Computed values

Within GGA-PBEsol, Bi substituting for Si in Co2HfSi2 (space group I4/mmm) (1 in 10) is found to have a substitution energy E_sub of 4.05 eV.

Within BEEF-vdW, the W_V defect in cubic IrMoV₂ (space group #225) (1 in every 16 substituted) is found to have a substitution energy E_sub of 1.02 eV.

Within SevenNet-0 (machine-learned potential), the Zr_Hf defect (9-fold site) in monoclinic Ga₃CuHf₃ (space group #12) (1 in every 18 substituted) is found to have a substitution energy E_sub of -0.20 eV.

The B_N defect in tetragonal In₂Sr₄N (space group #141) (1 in every 4 substituted) was studied in DFT-LDA (remark: doubtful: it includes the strain energy of another functional's geometry), where its substitution energy E_sub equals 5.68 eV.

Within DFT-LDA, the As_S defect (site 1 of 2) in monoclinic ordered ZnS₀.₅Se₀.₂₅Te₀.₂₅ (space group #6) (-2.4% in-plane biaxial strain, (001)-oriented (hexagonal parent {10-10}), doping level 1 in 8) (remark: doubtful: it includes the strain energy of another functional's geometry) is found to have a substitution energy E_sub of 2.12 eV.

Within r²SCAN+SOC, Pb substituting for Al in Ti2Al (space group I4/mmm) (1 in 9) is found to have a substitution energy E_sub of 0.87 eV.

The Br_Te defect (site 1 of 3) in monoclinic Pd₃VTe₈ (space group #12) (1 in every 24 substituted) was studied in MACE-MPA-0 (machine-learned potential) (remark: not the ground state), where its substitution energy E_sub equals -0.34 eV.

Within HSE, Sb substituting for Hg (site 2 of 4) in Cd3Hg4Te7 (space group Cm) (1 in 8) (remark: doubtful: it includes the strain energy of another functional's geometry) is found to have a substitution energy E_sub of 2.08 eV.

The Mn_Co defect in tetragonal CoCaSi (space group #129) (1 in every 8 substituted) was studied in HSE, where its substitution energy E_sub equals 2.04 eV.

Within HSE, the Cl_N defect (site 5 of 7) in monoclinic NbZr₃Hf₃N₇ (space group #8) (1 in every 21 substituted) (remark: doubtful: the cells may differ in a second way, such as a distortion that only some of them made, so their differences needn't come from the stated change) is found to have a substitution energy E_sub of 5.02 eV.

Within r²SCAN, the N_O defect (site 6 of 6) in monoclinic Sr₂H₃B₅O₁₁ (space group #5) (1 in every 22 substituted) is found to have a substitution energy E_sub of 5.10 eV.

Within HSE, the Te_Se defect (next to 1 Ca and 5 La) in tetragonal La₄CaSe₅ (space group #87) (1 in every 15 substituted) is found to have a substitution energy E_sub of 0.96 eV.